DFT results

[r²SCAN-D4//ωB97X-D3(BJ)] gaseous MoCp⁺, triplet, cation of: (cyclopentadienyl)molybdenum: ΔEel(triplet → quintet) = 0.17 eV
[ωB97M-V//ωB97X-D3(BJ)] gaseous RuS2, name: ruthenium disulfide (remark: a ground state's spin is unsure): ΔEel(triplet → quintet) = 0.10 eV
[B2GP-PLYP-D3(BJ)//ωB97X-D3(BJ)] gaseous TaMe2⁻, triplet, anion of: dimethyltantalum (remark: a ground state's spin is unsure; spin-contaminated): ΔEel(triplet → quintet) = 0.46 eV
[PBE0-D3(BJ)//ωB97X-D3(BJ)] gaseous RuCl(CO)⁺, triplet, cation of: carbonylchlororuthenium: ΔEel(triplet → quintet) = 0.29 eV
[B2GP-PLYP-D3(BJ)//ωB97X-D3(BJ)] gaseous CoHF⁺, triplet, cation of: fluorohydridocobalt: ΔEel(triplet → quintet) = 0.12 eV
[r²SCAN-D4//ωB97X-D3(BJ)] gaseous Ta(SH)2⁻, triplet, anion of: bis(sulfanyl)tantalum (remark: a ground state's spin is unsure): ΔEel(triplet → quintet) = 0.04 eV
[ωB97M-V//ωB97X-D3(BJ)] gaseous OsMe⁻, triplet, anion of: methylosmium (remark: a ground state's spin is unsure): ΔEel(triplet → quintet) = 0.11 eV
[PBE0-D3(BJ)//ωB97X-D3(BJ)] gaseous MoCp(CO)⁺, triplet, cation of: carbonyl(cyclopentadienyl)molybdenum: ΔEel(triplet → quintet) = 0.35 eV
[r²SCAN-D4//ωB97X-D3(BJ)] gaseous Nb(NMe2)2⁻, triplet, anion of: bis(dimethylamido)niobium: ΔEel(triplet → quintet) = 0.04 eV
[B2GP-PLYP-D3(BJ)//ωB97X-D3(BJ)] gaseous RuH⁻, triplet, anion of: ruthenium monohydride: ΔEel(triplet → quintet) = 0.17 eV
[r²SCAN-D4//ωB97X-D3(BJ)] gaseous NbS⁻, triplet, anion of: niobium monosulfide (remark: a ground state's spin is unsure): ΔEel(triplet → quintet) = -0.02 eV
[r²SCAN-D4//ωB97X-D3(BJ)] gaseous Mo(NtBu), name: (tert-butylimido)molybdenum (remark: a ground state's spin is unsure): ΔEel(triplet → quintet) = -0.35 eV
[B2GP-PLYP-D3(BJ)//ωB97X-D3(BJ)] gaseous MoO(NMe2)⁻, triplet, anion of: (dimethylamido)oxomolybdenum (remark: spin-contaminated): ΔEel(triplet → quintet) = 0.31 eV
[B2GP-PLYP-D3(BJ)//ωB97X-D3(BJ)] gaseous WH2Cl⁺, triplet, cation of: chlorodihydridotungsten: ΔEel(triplet → quintet) = 0.27 eV
[r²SCAN-D4//ωB97X-D3(BJ)] gaseous OsCl3⁺, triplet, cation of: osmium trichloride: ΔEel(triplet → quintet) = 0.52 eV
[ωB97M-V//ωB97X-D3(BJ)] gaseous ReOBr, name: bromooxorhenium: ΔEel(triplet → quintet) = 0.37 eV
[ωB97M-V//ωB97X-D3(BJ)] gaseous Mo(O)Me⁻, triplet, anion of: methyloxomolybdenum (remark: a ground state's spin is unsure): ΔEel(triplet → quintet) = 0.10 eV
[r²SCAN-D4//ωB97X-D3(BJ)] gaseous MoOF⁻, triplet, anion of: fluorooxomolybdenum: ΔEel(triplet → quintet) = 0.12 eV
[r²SCAN-D4//ωB97X-D3(BJ)] gaseous WF(NH2), name: amidofluorotungsten (remark: a ground state's spin is unsure): ΔEel(triplet → quintet) = -0.37 eV
[B2GP-PLYP-D3(BJ)//ωB97X-D3(BJ)] gaseous OsS2, name: osmium disulfide: ΔEel(triplet → quintet) = 0.69 eV
[B2GP-PLYP-D3(BJ)//ωB97X-D3(BJ)] gaseous RhOCl, name: chlorooxorhodium: ΔEel(triplet → quintet) = 0.72 eV
[B2GP-PLYP-D3(BJ)//ωB97X-D3(BJ)] gaseous OsH⁻, triplet, anion of: osmium monohydride (remark: a ground state's spin is unsure; spin-contaminated): ΔEel(triplet → quintet) = 0.09 eV
[ωB97M-V//ωB97X-D3(BJ)] gaseous Mn(EtCp)2⁺, triplet, cation of: bis(ethylcyclopentadienyl)manganese: ΔEel(triplet → quintet) = 0.35 eV